monoclinic HfO2 (P21/c), interstitial N, net spin 0 μB at charge -1 and 1 μB at charge -2 by r²SCAN (remark: one charge is never the lowest (negative U); such energies were too low in their lab check) -> vertical photoionization energy (electron release from charge -2) 3.74 eV